Computed values

## a-GaZnO (Ga:Zn = 1:1), Ga atom (bonded to 5 O at 1.88 to 1.97 Å), defect-free, melt-quenched sample 8
HSE06 on r2SCAN geometries results
remark: such values missed their lab check; a learned potential made the glass
quadrupole coupling C_Q of ⁷¹Ga: 14.8 MHz

## amorphous mixed oxide of indium, gallium and zinc in the atomic proportions 1:4:1, Ga atom (bonded to 5 O at 1.88 to 1.98 Å), defect-free, melt-quenched sample 3
HSE06 on r2SCAN geometries results
remark: such values missed their lab check; a learned potential made the glass
quadrupole coupling C_Q of ⁷¹Ga: -11.2 MHz

## a-InGaO (In:Ga = 1:5), Ga atom (bonded to 5 O at 1.86 to 2.13 Å), defect-free, melt-quenched sample 7
HSE06 on r2SCAN geometries results
remark: such values missed their lab check; a learned potential made the glass; the sign means little, as η is near 1
quadrupole coupling C_Q of ⁷¹Ga: -14.4 MHz

## a-GaZnO (Ga:Zn = 2:1), Ga atom (bonded to 4 O; 3.96 Å from the defect) at an O vacancy (charge +2; the missing O was bonded to 2 Ga and 1 Zn; nearest metals Ga at 2.3 Å, Zn at 2.3 Å, Ga at 2.4 Å, Ga at 3.1 Å and Ga at 3.4 Å)
DFT (r2SCAN) results
remark: such values missed their lab check; a learned potential made the glass
quadrupole coupling C_Q of ⁷¹Ga: -11.5 MHz
field-gradient asymmetry η: 0.71

## amorphous mixed oxide of indium, gallium and zinc in the atomic proportions 3:2:1, Ga atom (bonded to 4 O; 3.78 Å from the defect) at an O vacancy holding two H (charge +2; as one H on metal and a hydroxyl; the missing O was bonded to 1 In, 1 Ga and 1 Zn; nearest metals Zn at 1.9 Å, Ga at 1.9 Å, In at 2.3 Å, Ga at 3.3 Å and In at 3.7 Å)
LAK on r2SCAN geometries results
remark: such values missed their lab check; a learned potential made the glass
quadrupole coupling C_Q of ⁷¹Ga: 21.7 MHz

## a-GaZnO (Ga:Zn = 5:1), Ga atom (bonded to 4 O; 3.88 Å from the defect) at an O vacancy (charge +2; the missing O was bonded to 2 Ga and 1 Zn; nearest metals Ga at 2.0 Å, Ga at 2.1 Å, Zn at 2.5 Å, Ga at 3.6 Å and Zn at 3.7 Å)
DFT (r2SCAN) results
remark: such values missed their lab check; a learned potential made the glass
quadrupole coupling C_Q of ⁷¹Ga: -20.8 MHz
field-gradient asymmetry η: 0.86

## a-InGaO (In:Ga = 1:2), Ga atom (with a share of the trapped electrons; neighbours O at 1.87, 1.89 and 1.91 Å; nearest metal Ga at 2.53 Å; 2.46 Å from the defect) at interstitial H (charge -1; as a hydroxyl; nearest metals Ga at 2.5 Å, Ga at 2.6 Å, In at 2.6 Å, Ga at 2.8 Å and In at 2.8 Å)
DFT (r2SCAN) results
remark: such values missed their lab check; a learned potential made the glass; metals trap two of the electrons, and in HSE06 such forms are almost never as stable as charge +1; includes a lasting rearrangement of the glass
quadrupole coupling C_Q of ⁷¹Ga: -17.2 MHz
field-gradient asymmetry η: 0.46

## amorphous-phase Ga₂O₃, Ga atom (bonded to 4 O; 3.68 Å from the defect) at interstitial H (charge -1; as H on metal; nearest metals Ga at 1.6 Å, Ga at 1.8 Å, Ga at 2.8 Å, Ga at 2.8 Å and Ga at 3.0 Å)
LAK on r2SCAN geometries results
remark: such values missed their lab check; a learned potential made the glass; usually not the lowest form at this charge; includes a lasting rearrangement of the glass; the sign means little, as η is near 1
quadrupole coupling C_Q of ⁷¹Ga: 22.7 MHz

## a-GaZnO (Ga:Zn = 1:5), Ga atom (with a share of the trapped electrons; neighbours O at 1.83, 1.94 and 1.94 Å; nearest metal Ga at 2.41 Å; 3.44 Å from the defect) at interstitial H (charge -1; as a hydroxyl; nearest metals Ga at 2.3 Å, Zn at 2.6 Å, Zn at 2.7 Å, Ga at 2.7 Å and Ga at 3.4 Å)
DFT (r2SCAN) results
remark: such values missed their lab check; a learned potential made the glass; metals trap two of the electrons, and in HSE06 such forms are almost never as stable as charge +1
quadrupole coupling C_Q of ⁷¹Ga: 27.9 MHz
field-gradient asymmetry η: 0.50

## amorphous mixed oxide of indium, gallium and zinc in the atomic proportions 1:2:1, Ga atom (bonded to 4 O; 3.47 Å from the defect) at an O vacancy holding one H (charge -1; as H on metal; the missing O was bonded to 1 In and 2 Ga; nearest metals Ga at 1.7 Å, Ga at 2.1 Å, Ga at 2.5 Å, In at 3.2 Å and In at 3.4 Å)
HSE06 on r2SCAN geometries results
remark: such values missed their lab check; a learned potential made the glass; metals trap two of the electrons, and in HSE06 such forms are almost never as stable as charge +1; includes a lasting rearrangement of the glass
quadrupole coupling C_Q of ⁷¹Ga: 18.2 MHz

## amorphous mixed oxide of indium, gallium and zinc in the atomic proportions 2:1:3, Ga atom (bonded to 4 O at 1.81 to 1.97 Å), defect-free, melt-quenched sample 7
HSE06 on r2SCAN geometries results
remark: such values missed their lab check; a learned potential made the glass; the sign means little, as η is near 1
quadrupole coupling C_Q of ⁷¹Ga: 23.7 MHz

## a-InGaZnO₄ (cooling rate 3 K/ps), Ga atom (bonded to 6 O; 3.79 Å from the defect) at interstitial H (charge +1; as a hydroxyl; nearest metals In at 2.6 Å, In at 2.6 Å, In at 2.6 Å, Zn at 2.7 Å and Zn at 3.0 Å)
DFT (r2SCAN) results
remark: such values missed their lab check; a learned potential made the glass
quadrupole coupling C_Q of ⁷¹Ga: 15.1 MHz
field-gradient asymmetry η: 0.42

## a-InGaO (In:Ga = 2:1), Ga atom (bonded to 4 O at 1.83 to 1.93 Å), defect-free, melt-quenched sample 4
DFT (r2SCAN) results
remark: such values missed their lab check; a learned potential made the glass
quadrupole coupling C_Q of ⁷¹Ga: 23.0 MHz
field-gradient asymmetry η: 0.53

## a-InGaO (In:Ga = 1:1), Ga atom (neighbours O at 1.80, 1.83, 1.84 and 2.00 Å; nearest metal Ga at 2.77 Å; 2.45 Å from the defect) at an O vacancy (charge +2; the missing O was bonded to 1 In and 2 Ga; nearest metals In at 2.2 Å, Ga at 2.4 Å, Ga at 2.8 Å, In at 2.9 Å and In at 3.4 Å)
DFT (r2SCAN) results
remark: such values missed their lab check; a learned potential made the glass; includes a lasting rearrangement of the glass
quadrupole coupling C_Q of ⁷¹Ga: 35.2 MHz
field-gradient asymmetry η: 0.20